Calculated properties

Task: estimate the PBE+D3(BJ) result for CdZnAl4O8 (Cm) (+2.25% shear strain between [010] and [100]).
Answer: calculated minimum direct band gap 2.048 eV

Task: estimate the DFT-PBEsol result for CoIn₃ (P4₂/mnm) (ε_biax = -1.5% in the (001) plane).
Answer: ε_⊥ (normal to the (001) plane) 1.518 %